Calculated properties

DFT (r2SCAN) predicts that SrIr2B2 in Fddd, No. 70 has a shear modulus μ of 73 GPa and a Young modulus of 193 GPa. DFT (r2SCAN) predicts that TiTa2B2 in P4/mbm, No. 127 has a shear modulus μ of 178 GPa and a Young modulus of 431 GPa. DFT (r2SCAN) predicts that Pd5CdS in P4/mmm has a shear modulus μ of 44 GPa and a Young modulus of 122 GPa. DFT (r2SCAN) gives BaCu2Ga2 in C2/c, No. 15 a shear modulus μ of 25 GPa and a Young modulus of 66 GPa. DFT-PBEsol predicts that Y4Se3S2 in C2/m has a shear modulus μ of 36 GPa and a Young modulus of 89 GPa. DFT (r2SCAN) predicts that LuPtIn in P-62m has a shear modulus μ of 40 GPa and a Young modulus of 108 GPa. r2SCAN+rVV10 predicts that Ba9Zn4N in I4/m, No. 87 has a shear modulus μ of 8 GPa and a Young modulus of 21 GPa. DFT (r2SCAN) predicts that Li2ZrTeO6 in R3, No. 146 has a shear modulus μ of 97 GPa and a Young modulus of 235 GPa. r2SCAN+rVV10 predicts that MgB4 in Pnma, No. 62 has a shear modulus μ of 119 GPa and a Young modulus of 289 GPa. DFT (r2SCAN) predicts that Ba2Mg3F10 in C2/m, No. 12 has a shear modulus μ of 38 GPa and a Young modulus of 98 GPa. DFT (r2SCAN) predicts that Zr3C2 in C2/m has a shear modulus μ of 114 GPa and a Young modulus of 279 GPa. DFT (r2SCAN) gives Ba6Ir in Pnma, No. 62 a shear modulus μ of 6 GPa and a Young modulus of 14 GPa. r2SCAN+rVV10 predicts that Na2AgGdBr6 in C2 has a shear modulus μ of 9 GPa and a Young modulus of 22 GPa. r2SCAN+rVV10 predicts that MoCoB in Pnma, No. 62 has a shear modulus μ of 199 GPa and a Young modulus of 499 GPa. r2SCAN+rVV10 predicts that GeBr2F2 in C2/c, No. 15 has a shear modulus μ of 5 GPa and a Young modulus of 13 GPa. r2SCAN+rVV10 gives TaReSi in Pnma a shear modulus μ of 109 GPa and a Young modulus of 286 GPa. r2SCAN+rVV10 gives MoTeSe in Pnma, No. 62 a shear modulus μ of 30 GPa and a Young modulus of 72 GPa. DFT (r2SCAN) gives AuCu3-type YIn3 in Pm-3m a shear modulus μ of 28 GPa and a Young modulus of 72 GPa. DFT (r2SCAN) predicts that Ni2Si in I4/mmm, No. 139 has a shear modulus μ of 57 GPa and a Young modulus of 156 GPa. In experiments on Ni2Si (Pnma), the Young's modulus is 160.88 GPa. DFT (r2SCAN) predicts that C54 TiGe2 in Fddd, No. 70 has a shear modulus μ of 91 GPa and a Young modulus of 219 GPa. r2SCAN+D4 gives LiSbO2 in C2/c, No. 15 a shear modulus μ of 22 GPa and a Young modulus of 54 GPa. DFT (r2SCAN) gives CaSe3 in P-42_1m, No. 113 a shear modulus μ of 19 GPa and a Young modulus of 49 GPa. r2SCAN+rVV10 gives Lu2CoGa3 in P-3m1, No. 164 a shear modulus μ of 66 GPa and a Young modulus of 162 GPa. r2SCAN+rVV10 predicts that Cu7Au in P4/mmm, No. 123 has a shear modulus μ of 55 GPa and a Young modulus of 150 GPa. DFT (LDA) predicts that AlSbO3 in R3m, No. 160 has a shear modulus μ of 65 GPa and a Young modulus of 167 GPa. DFT (r2SCAN) gives Ir5Be6Ga in Immm, No. 71 a shear modulus μ of 121 GPa and a Young modulus of 310 GPa. DFT (r2SCAN) predicts that Ca6Ag16N in Im-3m, No. 229 has a shear modulus μ of 28 GPa and a Young modulus of 75 GPa. DFT (r2SCAN) gives beta-Mn3Al9Si a shear modulus μ of 81 GPa and a Young modulus of 197 GPa. r2SCAN+U gives Zn2V4O9 in P-1, No. 2 a shear modulus μ of 80 GPa and a Young modulus of 213 GPa. r2SCAN+rVV10 predicts that Bi2GeS4 in R-3m has a shear modulus μ of 25 GPa and a Young modulus of 62 GPa. DFT (r2SCAN) gives La3Pd3Au2 in P-62m a shear modulus μ of 29 GPa and a Young modulus of 78 GPa. DFT (r2SCAN) gives AgZn3InS5 in C222_1, No. 20 a shear modulus μ of 25 GPa and a Young modulus of 68 GPa.